DFT results

compound; system; functional; remark; result
amorphous Al2O3 with 7.2×10¹⁴ OH/cm²; "reaction Mo(cht)(CO)3 → Mo(cht)(CO)2* + CO (Mo(cht)(CO)3 = tricarbonyl(cycloheptatriene)molybdenum) at a full inhibitor layer of bis(dimethylamino)dimethylsilane (bound by SiMe2(NMe2)2 + H* → SiC4H12N* + C2H7N; 1.8 per nm²), less one molecule per cell,, 1.11 nm² cell, gas at 10 Pa"; transition-state theory on r2SCAN+rVV10; "not checked against measurements; one patch of a glass that a learned potential made; the slab has a lower form; with estimated vibrations"; "log₁₀ of the net reaction rate per surface site (s⁻¹) at 150 °C, side reactions ignored -7.2; log₁₀ of the net reaction rate per surface site (s⁻¹) at 250 °C, side reactions ignored -6.3; log₁₀ of the net reaction rate per surface site (s⁻¹) at 350 °C, side reactions ignored -5.6"
clean TiSi2(001) with the C54 structure; "reaction Ru(dmpd)2 → C14H21Ru* + H* (by C-H scission; Ru(dmpd)2 = bis(2,4-dimethylpentadienyl)ruthenium), 1.57 nm² cell, gas at 10 Pa"; transition-state theory on r2SCAN+rVV10; "this method missed its lab check on sticking probabilities; a higher saddle may lie on the way; assumes that the H is carried off; crowded by its periodic images; includes a rearrangement of the surface; other bonds change too; the adsorbed molecule has a nearly broken bond; the slab has a lower form"; "log₁₀ of the net reaction rate per surface site (s⁻¹) at 150 °C, side reactions ignored -2.0; log₁₀ of the net reaction rate per surface site (s⁻¹) at 250 °C, side reactions ignored 0.6; log₁₀ of the net reaction rate per surface site (s⁻¹) at 350 °C, side reactions ignored 2.4; log₁₀ of the net reaction rate per surface site (s⁻¹) at 450 °C, side reactions ignored 3.5"
methylated amorphous SiO2 (a model of SiOCH), with 2.8 Si-CH3 and 1.4 OH per nm²; reaction O-H* + Si(nBu)(OH)3 → O-Si(nBu)(OH)2* + H2O (Si(nBu)(OH)3 = butyltrihydroxysilane), 1.45 nm² cell, gas at 10 Pa; transition-state theory on rev-vdW-DF2//r2SCAN+rVV10; "this method missed its lab check on sticking probabilities; one patch of a glass that a learned potential made; the slab may have a lower form; with estimated vibrations"; "log₁₀ of the net reaction rate per surface site (s⁻¹) at 150 °C, side reactions ignored -7.2; log₁₀ of the net reaction rate per surface site (s⁻¹) at 250 °C, side reactions ignored -6.4; log₁₀ of the net reaction rate per surface site (s⁻¹) at 350 °C, side reactions ignored -5.9; log₁₀ of the net reaction rate per surface site (s⁻¹) at 450 °C, side reactions ignored -5.5"
clean (100)-oriented TiN surface; "reaction MoOCl4 → MoOCl3* + Cl* at a full inhibitor layer of ethanol (bound by EtOH → C2H5O* + ½ H2; 6.7 per nm²), 1.78 nm² cell, gas at 10 Pa"; transition-state theory on rev-vdW-DF2//r2SCAN+rVV10; "not checked against measurements; a product has no bond to the surface, and might desorb; each molecule is taken to wait as the bound ion; the adsorbed precursor is ionized, so this holds only at about one per cell; the product can fall back, so it assumes a further step that takes 1 s; with estimated vibrations"; "log₁₀ of the net reaction rate per surface site (s⁻¹) at 250 °C, side reactions ignored -4.7; log₁₀ of the net reaction rate per surface site (s⁻¹) at 400 °C, side reactions ignored -6.8; log₁₀ of the net reaction rate per surface site (s⁻¹) at 550 °C, side reactions ignored -8.1"
non-crystalline Si3N4 with 4.3 surface NH2 and 4.3 surface NH per square nanometer; reaction CF3COOH → O2CCF3* + H* (opening one of the surface's Si-N bonds), 1.16 nm² cell, gas at 10 Pa; transition-state theory on rev-vdW-DF2//r2SCAN+rVV10; "this method missed its lab check on sticking probabilities; its edge-sharing tetrahedra may be unusually reactive; one patch of a glass that a learned potential made; the product can fall back, so it assumes a further step that takes 1 s; the slab has a lower form; with estimated vibrations"; "log₁₀ of the net reaction rate per surface site (s⁻¹) at 150 °C, side reactions ignored 1.6; log₁₀ of the net reaction rate per surface site (s⁻¹) at 250 °C, side reactions ignored -1.3; log₁₀ of the net reaction rate per surface site (s⁻¹) at 350 °C, side reactions ignored -3.3; log₁₀ of the net reaction rate per surface site (s⁻¹) at 450 °C, side reactions ignored -4.7"
clean (0001) facet of Ru; "reaction [C4H9S]* + HfCp2Cl2 → Cl* + [C4H9S]Hf(C5H5)2Cl (HfCp2Cl2 = dichlorobis(cyclopentadienyl)hafnium) at a full inhibitor layer of butanethiol (bound by BuSH → C4H9S* + ½ H2; 5.7 per nm²), less one molecule per cell,, 1.57 nm² cell, gas at 10 Pa"; transition-state theory on rev-vdW-DF2//r2SCAN+rVV10; "not checked against measurements; a higher saddle may lie on the way; from a constrained structure, not a true saddle; with estimated vibrations"; "log₁₀ of the net reaction rate per surface site (s⁻¹) at 150 °C, side reactions ignored -36.5; log₁₀ of the net reaction rate per surface site (s⁻¹) at 250 °C, side reactions ignored -30.0; log₁₀ of the net reaction rate per surface site (s⁻¹) at 350 °C, side reactions ignored -25.5"
clean (110) facet of Mo; "reaction [C4H9O3P]H* + MoO2Cl2 → [C4H9O3P]MoO2Cl* + HCl at a full inhibitor layer of butylphosphonic acid (bound by BuPO3H2 → PC4H10O3* + ½ H2; 5.9 per nm²), less one molecule per cell,, 1.54 nm² cell, gas at 10 Pa"; transition-state theory on rev-vdW-DF2//r2SCAN+rVV10; "not checked against measurements; from a constrained structure, not a true saddle; the adsorbed precursor is ionized, so this holds only at about one per cell; the reference layer relaxed to a lower form; with estimated vibrations"; "log₁₀ of the net reaction rate per surface site (s⁻¹) at 250 °C, side reactions ignored -15.7; log₁₀ of the net reaction rate per surface site (s⁻¹) at 400 °C, side reactions ignored -12.5; log₁₀ of the net reaction rate per surface site (s⁻¹) at 550 °C, side reactions ignored -10.4"
clean (110) facet of W; "reaction [C2H5O]* + MoCl5 → Cl* + [C2H5O]MoCl4* at a full inhibitor layer of ethanol (bound by EtOH → C2H5O* + ½ H2; 6.7 per nm²), less one molecule per cell,, 1.48 nm² cell, gas at 10 Pa"; transition-state theory on r2SCAN+rVV10; "not checked against measurements; each molecule is taken to wait as the bound ion; from a constrained structure, not a true saddle; the adsorbed precursor is ionized, so this holds only at about one per cell; the reference layer relaxed to a lower form; the separated products may be too high; the top may be a constrained point on the way into the layer; with estimated vibrations"; "log₁₀ of the net reaction rate per surface site (s⁻¹) at 250 °C, side reactions ignored 3.3; log₁₀ of the net reaction rate per surface site (s⁻¹) at 400 °C, side reactions ignored 4.1; log₁₀ of the net reaction rate per surface site (s⁻¹) at 550 °C, side reactions ignored 4.0"
OH-covered wurtzite CoO(0001) (5.7 bridging OH/nm²) as a model for the native oxide on Co; "reaction Ru(EtCp)2 → C14H17Ru* + H* (by C-H scission, and then H2O leaves to the gas; Ru(EtCp)2 = bis(ethylcyclopentadienyl)ruthenium) at a full inhibitor layer of acetylacetone (enol) (bound by Hacac + OH* → C5H7O2* + H2O; 2.8 per nm²), less one molecule per cell,, 1.40 nm² cell, gas at 10 Pa"; transition-state theory on optB88-vdW//r2SCAN+rVV10; "not checked against measurements; an unconfirmed saddle; this method nearly closes the oxide's gap; with estimated vibrations"; "log₁₀ of the net reaction rate per surface site (s⁻¹) at 150 °C, side reactions ignored -6.4; log₁₀ of the net reaction rate per surface site (s⁻¹) at 250 °C, side reactions ignored -4.6; log₁₀ of the net reaction rate per surface site (s⁻¹) at 350 °C, side reactions ignored -3.5"
hydroxylated monoclinic ZrO2(-111), with 4.5 bridging OH per nm², carrying the product of O-H* + Ru(EtCp)2 → O-Ru(EtCp)* + EtCpH; reaction Ru(EtCp)* + H2 → RuH(EtCp)* + H* (with that H on an atom that held the fragment), 1.33 nm² cell, gas at 10 Pa; transition-state theory on r2SCAN+rVV10; "not checked against measurements; the precursor's own reaction is doubtful; the product can fall back, so it assumes a further step that takes 1 s"; "log₁₀ of the net reaction rate per surface site (s⁻¹) at 150 °C, side reactions ignored -13.3; log₁₀ of the net reaction rate per surface site (s⁻¹) at 250 °C, side reactions ignored -12.8; log₁₀ of the net reaction rate per surface site (s⁻¹) at 350 °C, side reactions ignored -12.4; log₁₀ of the net reaction rate per surface site (s⁻¹) at 450 °C, side reactions ignored -12.1"
hydroxylated rutile SnO2(110), with 4.7 terminal OH and 4.7 bridging OH per nm²; "reaction SiMe3(NMe2) → SiC5H15N(H)* (in which the surface's O-H bond parts, with what it took from the surface in brackets; SiMe3(NMe2) = (dimethylamino)trimethylsilane), 1.29 nm² cell, gas at 10 Pa"; transition-state theory on r2SCAN+rVV10; "this method missed its lab check on sticking probabilities; a lower, reacted state exists; no saddle was found; sensitive to the slab's thickness; the product can fall back, so it assumes a further step that takes 1 s; with estimated vibrations"; "log₁₀ of the net reaction rate per surface site (s⁻¹) at 150 °C, side reactions ignored -4.8; log₁₀ of the net reaction rate per surface site (s⁻¹) at 250 °C, side reactions ignored -6.8; log₁₀ of the net reaction rate per surface site (s⁻¹) at 350 °C, side reactions ignored -8.2; log₁₀ of the net reaction rate per surface site (s⁻¹) at 450 °C, side reactions ignored -9.2"
amorphous InGaZnO4 with 6.9×10¹⁴ OH/cm²; reaction HfCl4 → HfCl3* + Cl*, 1.16 nm² cell, gas at 10 Pa; transition-state theory on optB88-vdW//r2SCAN+rVV10; "r2SCAN+rVV10 missed its lab check on sticking probabilities; a lower path may exist; an unconfirmed saddle; includes a rearrangement of the surface; one patch of a glass that a learned potential made; other bonds change too; the adsorbed molecule has a nearly broken bond; the product can fall back, so it assumes a further step that takes 1 s; the slab has a lower form; with estimated vibrations"; "log₁₀ of the net reaction rate per surface site (s⁻¹) at 150 °C, side reactions ignored -3.1; log₁₀ of the net reaction rate per surface site (s⁻¹) at 250 °C, side reactions ignored -0.4; log₁₀ of the net reaction rate per surface site (s⁻¹) at 350 °C, side reactions ignored 0.1; log₁₀ of the net reaction rate per surface site (s⁻¹) at 450 °C, side reactions ignored 0.2"
H-passivated Si(100)-2×1 with each dimer atom bonded to one H; reaction Si-H* + SiCl4 → Si-SiCl3* + HCl, 1.18 nm² cell, gas at 10 Pa; transition-state theory on rev-vdW-DF2//r2SCAN+rVV10; "this method missed its lab check on sticking probabilities; an upper limit; other bonds change too; with estimated vibrations"; "log₁₀ of the net reaction rate per surface site (s⁻¹) at 150 °C, side reactions ignored -18.3; log₁₀ of the net reaction rate per surface site (s⁻¹) at 250 °C, side reactions ignored -14.7; log₁₀ of the net reaction rate per surface site (s⁻¹) at 350 °C, side reactions ignored -12.3; log₁₀ of the net reaction rate per surface site (s⁻¹) at 450 °C, side reactions ignored -10.5"
amorphous TiO2 with 4.1×10¹⁴ OH/cm²; "reaction Ru(tmm)(CO)3 → Ru(tmm)(CO)2* + CO (Ru(tmm)(CO)3 = tricarbonyl(trimethylenemethane)ruthenium) at a full inhibitor layer of butanethiol (bound by BuSH + OH* → C4H9S* + H2O; 2.7 per nm²), 1.46 nm² cell, gas at 10 Pa"; transition-state theory on optB88-vdW//r2SCAN+rVV10; "not checked against measurements; one patch of a glass that a learned potential made; with estimated vibrations"; "log₁₀ of the net reaction rate per surface site (s⁻¹) at 150 °C, side reactions ignored -14.4; log₁₀ of the net reaction rate per surface site (s⁻¹) at 250 °C, side reactions ignored -11.9; log₁₀ of the net reaction rate per surface site (s⁻¹) at 350 °C, side reactions ignored -10.1"
amorphous Ta2O5 with 4.7 OH per nm²; "reaction [C5H7O2]* + HfCl4 → Cl* + [C5H7O2]HfCl3* at a full inhibitor layer of acetylacetone (enol) (bound by Hacac + OH* → C5H7O2* + H2O; 3.1 per nm²), less one molecule per cell,, 1.27 nm² cell, gas at 10 Pa"; transition-state theory on r2SCAN+rVV10; "not checked against measurements; a higher saddle may lie on the way; from a constrained structure, not a true saddle; one patch of a glass that a learned potential made; the product can fall back, so it assumes a further step that takes 1 s; the slab has a lower form; with estimated vibrations"; "log₁₀ of the net reaction rate per surface site (s⁻¹) at 150 °C, side reactions ignored -19.4; log₁₀ of the net reaction rate per surface site (s⁻¹) at 250 °C, side reactions ignored -15.7; log₁₀ of the net reaction rate per surface site (s⁻¹) at 350 °C, side reactions ignored -13.2"
Cu2O(100) with 5.6 bridging OH per nm² (a model of copper's native oxide); reaction butanal → butanal* (bound by its C and its O), 1.43 nm² cell, gas at 10 Pa; transition-state theory on HSE06-D3(BJ)//r2SCAN+rVV10; "r2SCAN+rVV10 missed its lab check on sticking probabilities; the product can fall back, so it assumes a further step that takes 1 s"; "log₁₀ of the net reaction rate per surface site (s⁻¹) at 150 °C, side reactions ignored -5.4; log₁₀ of the net reaction rate per surface site (s⁻¹) at 250 °C, side reactions ignored -6.6; log₁₀ of the net reaction rate per surface site (s⁻¹) at 350 °C, side reactions ignored -7.8; log₁₀ of the net reaction rate per surface site (s⁻¹) at 450 °C, side reactions ignored -8.8"
amorphous HfO2 with 6.7×10¹⁴ OH/cm²; "reaction O-H* + Hf(MeCp)2Me2 → O-Hf(MeCp)2Me* + CH4 (Hf(MeCp)2Me2 = dimethylbis(methylcyclopentadienyl)hafnium) at a full inhibitor layer of butanethiol (bound by BuSH + OH* → C4H9S* + H2O; 3.3 per nm²), less one molecule per cell,, 1.19 nm² cell, gas at 10 Pa"; transition-state theory on rev-vdW-DF2//r2SCAN+rVV10; "not checked against measurements; one patch of a glass that a learned potential made; with estimated vibrations"; "log₁₀ of the net reaction rate per surface site (s⁻¹) at 150 °C, side reactions ignored 0.8; log₁₀ of the net reaction rate per surface site (s⁻¹) at 250 °C, side reactions ignored 0.1; log₁₀ of the net reaction rate per surface site (s⁻¹) at 350 °C, side reactions ignored -0.4"
clean (111) facet of Cu; "reaction SiH2I2 → SiHI2* + H* at a full inhibitor layer of aniline (bound by aniline → C6H6N* + ½ H2; 5.4 per nm²), less one molecule per cell,, 1.48 nm² cell, gas at 10 Pa"; transition-state theory on r2SCAN+rVV10; "not checked against measurements; assumes that the H is carried off; from a constrained structure, not a true saddle; the top may be a constrained point on the way into the layer; with estimated vibrations"; "log₁₀ of the net reaction rate per surface site (s⁻¹) at 250 °C, side reactions ignored -3.2; log₁₀ of the net reaction rate per surface site (s⁻¹) at 400 °C, side reactions ignored -2.7; log₁₀ of the net reaction rate per surface site (s⁻¹) at 550 °C, side reactions ignored -2.3"
Si0.5Ge0.5(100)-(2×1) slab with one H adsorbed on each atom of the surface dimers; reaction Ge-H* + BuSH → Ge-SBu* + H2 (BuSH = butanethiol), 1.22 nm² cell, gas at 10 Pa; transition-state theory on optB88-vdW//r2SCAN+rVV10; "r2SCAN+rVV10 missed its lab check on sticking probabilities; one random arrangement of the alloy; with estimated vibrations"; "log₁₀ of the net reaction rate per surface site (s⁻¹) at 150 °C, side reactions ignored -13.4; log₁₀ of the net reaction rate per surface site (s⁻¹) at 250 °C, side reactions ignored -11.0; log₁₀ of the net reaction rate per surface site (s⁻¹) at 350 °C, side reactions ignored -9.4; log₁₀ of the net reaction rate per surface site (s⁻¹) at 450 °C, side reactions ignored -8.2"